{"compound": "PtAl", "space_group": "P2₁3, No. 198", "system": "free-standing (110) slab, 3.1 nm thick,, 54 atomic layers thick, Al outermost and Al/Pt second on each side, 0.65 Å apart before relaxation, current in the [1-10] direction at 300 K", "method": "DFT-r2SCAN", "remark": "not checked against measurements", "ballistic conductance per width [G₀/nm]": 10.9, "ballistic conductance per cross-sectional area [×10¹⁵ S/m²]": 0.272, "ratio to the bulk's ballistic conductance per area": 1.39, "ratio to the bulk's conductivity (at the same constant relaxation time)": 1.09}
{"compound": "niobium monoarsenide", "space_group": "I4₁md, No. 109", "system": "free-standing (100) slab, 0.69 nm thick,, 4-atomic-layer slab, ordered Cl adsorption on the top side at a coverage of 2.4 × 10¹⁴ atoms/cm², conduction along [001] at 300 K", "method": "DFT-r2SCAN", "remark": "not checked against measurements; a slightly lower magnetic state may exist", "ballistic conductance per width [G₀/nm]": 1.33, "ballistic conductance per cross-sectional area [×10¹⁵ S/m²]": 0.148, "ratio to the bulk's ballistic conductance per area": 7.15, "ratio to the bulk's conductivity (at the same constant relaxation time)": 4.49}